LaYbO₃ (4H), stress-free, space group P31c by r²SCAN+rVV10 (remark: not checked against measurements; the 4H hexagonal cell is probably only metastable; the 4H hexagonal cell's phonons weren't tested) => average distance from La to its bonded neighbors 2.449 Å, effective CN of La atoms 5.5, average distance from Yb to its bonded neighbors 2.204 Å, effective CN of Yb atoms 5.8
LaAlO₃ perovskite, (111) film at -2% biaxial strain, space group C2/m by r²SCAN+rVV10 (remark: not checked against measurements; its symmetry isn't settled) => average distance from La to its bonded neighbors 2.627 Å, minimum bond length around La 2.512 Å, effective CN of La atoms 11.5, maximum lanthanum offset with respect to its site in the ideal structure 0.01 Å, average distance from Al to its bonded neighbors 1.876 Å, minimum bond length around Al 1.871 Å
LaScO₃ perovskite, (110) film at 0% biaxial strain, space group P-1 by r²SCAN+rVV10 (remark: not checked against measurements) => average distance from La to its bonded neighbors 2.518 Å, minimum bond length around La 2.383 Å, effective CN of La atoms 6.6, maximum lanthanum offset with respect to its site in the ideal structure 0.24 Å, average distance from Sc to its bonded neighbors 2.097 Å, minimum bond length around Sc 2.089 Å